Simulation summary

## TiCrMnAl [F-43m]
r2SCAN results
plasma frequency: 1.34 eV
rms Fermi velocity: 1.44 ×10⁵ m/s
resistivity times mean free path: 42.6 ×10⁻¹⁶ Ω m²
spin polarisation of current: -79 %